crystal; symmetry; theory; magnetic moment per atom [μ_B/atom]
Na2SnRuO6; P21/c; r2SCAN meta-GGA; 0.2
La2CuO4; P21/c; r2SCAN+U; 0.0
SrNi3B3; C2/m; r2SCAN meta-GGA; 0.0
ZrO2; Cmcm; r2SCAN meta-GGA; 0.0
Nb2VTe4; P21/m; r2SCAN+rVV10; 0.0
CaMn2GeN4; Pm; r2SCAN meta-GGA; 0.0
V2NiCu; Cmme; r2SCAN meta-GGA; 0.0
TiIrZn; P-3m1; r2SCAN meta-GGA; 0.0
Mn3S4; P-1; r2SCAN+rVV10; 0.0
Zr4PtB6; P-6m2; r2SCAN meta-GGA; 0.0
MoS; R-3m; r2SCAN+rVV10; 0.0
Na8CeZr3O12; C2; HSE06 hybrid DFT; 0.0